r2SCAN+U and HSE06 gives CrLaO6Sb (Cc) (remark: signs depend on the cell's orientation) an e31 coefficient of -0.06 C m⁻², an e32 coefficient of 0.04 C m⁻², an e33 coefficient of -0.03 C m⁻² and an e35 coefficient of -0.28 C m⁻².
r2SCAN+rVV10 and r2SCAN predicts that SeTeZn2 (P-4m2) (remark: signs depend on the cell's orientation) has an e15 coefficient of -0.02 C m⁻² and an e31 coefficient of -0.03 C m⁻².
r2SCAN and PBEsol+U predicts that Cr3GaHfSe8 (R3m) (remark: signs depend on the cell's orientation) has an e15 coefficient of -0.12 C m⁻², an e22 coefficient of 0.09 C m⁻², an e31 coefficient of 0.10 C m⁻² and an e33 coefficient of 0.16 C m⁻².
r2SCAN+rVV10 and r2SCAN predicts that BiCa2MgSb (Cmc2_1) (remark: signs depend on the cell's orientation) has an e15 coefficient of -0.04 C m⁻², an e24 coefficient of -0.15 C m⁻², an e31 coefficient of 0.23 C m⁻², an e32 coefficient of -0.60 C m⁻² and an e33 coefficient of 0.92 C m⁻².
r2SCAN+rVV10 and r2SCAN gives Al2SbAs (P-4m2) (remark: signs depend on the cell's orientation) an e15 coefficient of -0.09 C m⁻² and an e31 coefficient of -0.08 C m⁻².
r2SCAN gives chalcopyrite MgSiP2 (I-42d) (remark: signs depend on the cell's orientation) an e14 coefficient of 0.14 C m⁻² and an e36 coefficient of 0.31 C m⁻².
r2SCAN gives Ho(CH3ON)2(HCO2)3 (C2) (remark: signs depend on the cell's orientation) an e14 coefficient of -0.06 C m⁻², an e16 coefficient of 0.01 C m⁻², an e21 coefficient of -0.13 C m⁻², an e22 coefficient of -0.22 C m⁻², an e23 coefficient of -0.07 C m⁻² and an e25 coefficient of -0.09 C m⁻².
r2SCAN predicts that AlO4Ta (Pnc2) (remark: signs depend on the cell's orientation) has an e15 coefficient of -1.02 C m⁻², an e24 coefficient of 1.41 C m⁻², an e31 coefficient of -0.62 C m⁻², an e32 coefficient of 0.28 C m⁻² and an e33 coefficient of -0.70 C m⁻².
PBEsol+U gives NiO6RhTe (P4_2nm) (remark: signs depend on the cell's orientation) an e15 coefficient of 0.46 C m⁻², an e31 coefficient of 0.05 C m⁻² and an e33 coefficient of -0.26 C m⁻².
r2SCAN+rVV10 and r2SCAN gives CuAlP2Se6 (R3) (remark: signs depend on the cell's orientation) an e11 coefficient of 0.10 C m⁻², an e14 coefficient of -0.04 C m⁻², an e15 coefficient of 0.03 C m⁻², an e22 coefficient of 0.00 C m⁻², an e31 coefficient of -0.07 C m⁻² and an e33 coefficient of 0.06 C m⁻².
r2SCAN+rVV10 and r2SCAN gives MgGaAlTe3Se (P1) (remark: signs depend on the cell's orientation) an e31 coefficient of 0.00 C m⁻², an e32 coefficient of 0.03 C m⁻², an e33 coefficient of 0.00 C m⁻², an e34 coefficient of -0.03 C m⁻², an e35 coefficient of -0.01 C m⁻² and an e36 coefficient of 0.13 C m⁻².
r2SCAN+U and HSE06 predicts that Ga5La3MnO14 (P321) (remark: signs depend on the cell's orientation) has an e11 coefficient of -0.36 C m⁻² and an e14 coefficient of 0.14 C m⁻².
r2SCAN gives Li6O7Si2 (P-42_1m) (remark: signs depend on the cell's orientation) an e14 coefficient of 0.00 C m⁻² and an e36 coefficient of -0.01 C m⁻².
r2SCAN+rVV10 and r2SCAN gives minyulite (KAl2(PO4)2(OH)·4H2O) (remark: signs depend on the cell's orientation) an e15 coefficient of -0.50 C m⁻², an e24 coefficient of -0.79 C m⁻², an e31 coefficient of -0.23 C m⁻², an e32 coefficient of -0.18 C m⁻² and an e33 coefficient of -0.75 C m⁻².
r2SCAN predicts that Bi5O12Y3 (I-43m) (remark: signs depend on the cell's orientation) has an e14 coefficient of 0.23 C m⁻².
r2SCAN+rVV10 and r2SCAN predicts that AgInSSe (Cc) (remark: signs depend on the cell's orientation) has an e11 coefficient of -0.03 C m⁻², an e12 coefficient of 0.00 C m⁻², an e13 coefficient of -0.01 C m⁻², an e15 coefficient of -0.33 C m⁻², an e24 coefficient of 0.35 C m⁻² and an e26 coefficient of 0.07 C m⁻².
r2SCAN+rVV10 and r2SCAN gives AlGa7Sb8 (F-43m) (remark: signs depend on the cell's orientation) an e14 coefficient of 0.20 C m⁻².
r2SCAN+rVV10 and HSE06 predicts that C5H11CoNO7S (P2_1) (remark: signs depend on the cell's orientation) has an e14 coefficient of -0.03 C m⁻², an e16 coefficient of 0.00 C m⁻², an e21 coefficient of -0.07 C m⁻², an e22 coefficient of -0.01 C m⁻², an e23 coefficient of 0.03 C m⁻² and an e25 coefficient of 0.02 C m⁻².
r2SCAN predicts that B2BaO5Zn (C2) (remark: signs depend on the cell's orientation) has an e14 coefficient of -0.08 C m⁻², an e16 coefficient of 0.02 C m⁻², an e21 coefficient of -0.07 C m⁻², an e22 coefficient of -0.34 C m⁻², an e23 coefficient of -0.01 C m⁻² and an e25 coefficient of -0.12 C m⁻².
r2SCAN gives KZn2(BO3)Br2 (R32) (remark: signs depend on the cell's orientation) an e11 coefficient of -0.12 C m⁻² and an e14 coefficient of 0.01 C m⁻².
r2SCAN gives CdGaPS (R3m) (remark: signs depend on the cell's orientation) an e15 coefficient of -0.06 C m⁻², an e22 coefficient of -0.04 C m⁻², an e31 coefficient of -0.09 C m⁻² and an e33 coefficient of 0.15 C m⁻².
r2SCAN+U predicts that NiO7P2 (P2_1) (remark: signs depend on the cell's orientation) has an e34 coefficient of 0.36 C m⁻² and an e36 coefficient of 0.05 C m⁻².
r2SCAN gives Ru2S3Se (P2_1) (remark: signs depend on the cell's orientation) an e14 coefficient of 0.01 C m⁻², an e16 coefficient of 0.05 C m⁻², an e21 coefficient of -0.02 C m⁻², an e22 coefficient of -0.10 C m⁻², an e23 coefficient of 0.01 C m⁻² and an e25 coefficient of 0.02 C m⁻².
r2SCAN+rVV10 and r2SCAN predicts that Te2Se (P63mc) (remark: signs depend on the cell's orientation) has an e15 coefficient of -1.36 C m⁻², an e31 coefficient of 0.12 C m⁻² and an e33 coefficient of 0.46 C m⁻².
r2SCAN predicts that FNZn2 (I-42d) (remark: signs depend on the cell's orientation) has an e14 coefficient of 0.08 C m⁻² and an e36 coefficient of 0.14 C m⁻².
r2SCAN+rVV10 and r2SCAN predicts that CdHgS2 (R3m) (remark: signs depend on the cell's orientation) has an e15 coefficient of -0.30 C m⁻², an e22 coefficient of -0.46 C m⁻², an e31 coefficient of -0.26 C m⁻² and an e33 coefficient of 0.54 C m⁻².
r2SCAN+rVV10 and r2SCAN predicts that Sr4SbAsO (I4mm) (remark: signs depend on the cell's orientation) has an e15 coefficient of 0.00 C m⁻², an e31 coefficient of -0.09 C m⁻² and an e33 coefficient of 0.74 C m⁻².
r2SCAN gives Mg2S4SeZn3 (I-4m2) (remark: signs depend on the cell's orientation) an e15 coefficient of -0.25 C m⁻² and an e31 coefficient of -0.14 C m⁻².
r2SCAN predicts that BeS2Zn (I-42d) (remark: signs depend on the cell's orientation) has an e14 coefficient of 0.00 C m⁻² and an e36 coefficient of -0.03 C m⁻².
r2SCAN and HSE06 predicts that åkermanite-type CuO7Si2Sr2 (remark: signs depend on the cell's orientation) has an e14 coefficient of 0.22 C m⁻² and an e36 coefficient of -0.23 C m⁻².
r2SCAN predicts that Ag2GeS4Si (Pmn2_1) (remark: signs depend on the cell's orientation) has an e15 coefficient of 0.64 C m⁻², an e24 coefficient of -0.20 C m⁻², an e31 coefficient of 0.07 C m⁻², an e32 coefficient of -0.10 C m⁻² and an e33 coefficient of 0.26 C m⁻².
r2SCAN+U and HSE06 predicts that CoMn2O9Sr4 (P1) (remark: signs depend on the cell's orientation) has an e21 coefficient of -0.01 C m⁻², an e22 coefficient of 0.25 C m⁻², an e23 coefficient of -0.23 C m⁻², an e24 coefficient of -0.14 C m⁻², an e25 coefficient of -0.24 C m⁻² and an e26 coefficient of 0.09 C m⁻².